First-principles data

| Formula | System | Theory | Remark | Result |
|---|---|---|---|---|
| antipolar orthorhombic (Pbca) HfO₂ doped with 3.12 cat.% Ca, charge-compensated by oxygen vacancies on 1.56% of the O sites | in-plane lattice fixed to the polar phase's (001) plane at +1% biaxial strain, most stable orientation of this phase, one Hf₃₁CaO₆₃ special quasirandom structure | r2SCAN+rVV10 | not checked against measurements | minimum pseudocubic lattice parameter 4.968 Å; median of the three pseudocubic lattice parameters 5.071 Å; longest cell edge in the pseudocubic setting 5.288 Å |
| diamond (carbon) | oxygen–vacancy pair, charge -1, spin 3/2, about Cs symmetry, nucleus: C with 4 C at 1.53 to 1.55 Å, 2.35 Å from the atom with the most spin | r2SCAN on HSE06 geometries | the ground state is unsure | net unpaired spin inside the atomic Voronoi polyhedron 0.033 electrons |
| amorphous Al2O3 with 7.2 OH per nm² | surface Al atom (bonded to 5 O, and to O of the adsorbate; 2.0 Å below the adsorbate-free surface's top heavy atom) beside intact adsorbed iPrOH, coverage 0.90 per nm² | r2SCAN ΔSCF on r2SCAN+rVV10 geometries | one small patch, and a learned potential made the glass; the surface is metastable, as it has a lower form; its calibration, in a metal, may not carry over | aluminum 2p3/2 ionisation energy referred to the adsorbate-free surface's vacuum level after calibration against a single measured line 79.90 eV |
| bare Ru(0001) | reaction HfCpCl3 → C5H4Cl3Hf* + H* (by C-H scission; HfCpCl3 = trichloro(cyclopentadienyl)hafnium) at a full inhibitor layer of aniline (bound by aniline → C6H6N* + ½ H2; 1.9 per nm²), 1.57 nm² cell, gas at 10 Pa | transition-state theory on optB88-vdW//r2SCAN+rVV10 | not checked against measurements; with estimated vibrations | Ea(from adsorbed state, 250 °C) in the Arrhenius rate law 1.15 eV; common logarithm of the forward reaction rate coefficient (per second, from the adsorbed state) at 250 °C 2.3; log10(k_−1/s⁻¹) for the reverse step at 250 °C 7.9; log10 γ (γ = reaction probability per collision) at 250 °C 0.0 |
| oxygen vacancy, amorphous InGaZnO₄, 3 K/ps cooling | Δμ = 0 relative to ½O₂, EF = CBM, sample 3 with 168 atoms | HSE06 (relaxed in HSE06) | a learned potential made the glass; not checked against measurements | sum of the lowest formation energy and the long-range migration barrier, charge +2 3.57 eV |
| HfO2 on Ge(001) | Hf atom (bonded to 7 O at 2.05 to 2.44 Å; 2.5 Å into the amorphous HfO2 from the interface) in a stack | PBEsol ΔSCF on HSE06 geometries | atoms' shifts narrowly missed their lab check; one small model of the interface; the frozen core made Hf's shifts 21% too large in test molecules | Hf 4f chemical shift from the average binding energy in the bulk-like region of the amorphous HfO₂ 0.35 eV; Hf 4f XPS shift (initial-state part, referenced to the average peak position inside the amorphous HfO₂ film) 0.47 eV; Hf 4f final-state shift vs. the mean BE inside the a-HfO₂ layer -0.12 eV |
| Al at the Σ13 (431) symmetric tilt grain boundary about [1̄11] in bcc Mo | solute on the Mo site 2.3 Å away from the interface plane, boundary area of 1.01 nm² per solute atom | r²SCAN | this method missed its lab check | energy change on moving the solute from a substitutional site in bulk Mo to the segregation site 0.06 eV |
| amorphous In-Zn mixed oxide with a molar In-to-Zn ratio of 1:1 | In atom (bonded to 5 O; 2.62 Å from the defect) at interstitial H (charge +1; as a hydroxyl; nearest metals Zn at 2.4 Å, In at 2.5 Å, Zn at 2.6 Å, In at 2.6 Å and In at 2.7 Å) | HSE06 on r2SCAN geometries | such values missed their lab check, which had only other elements; a learned potential made the glass | nuclear quadrupole interaction constant C_Q(¹¹⁵In) 280 MHz |